{"compound": "PdRhO2", "space_group": "R-3m", "method": "DFT (r2SCAN)", "electron–phonon mass-enhancement parameter λ": 0.12, "percentage of the electron-phonon coupling constant λ from the three lowest branches [%]": 93, "superconducting transition temperature [K]": 0.00, "T_c^aniso [K]": 0.00, "electronic specific heat coefficient γ including electron-phonon enhancement [mJ/(K² mol of formula units)]": 1.5, "electronic density of states N(E_F) for both spin directions [per eV per atom]": 0.14}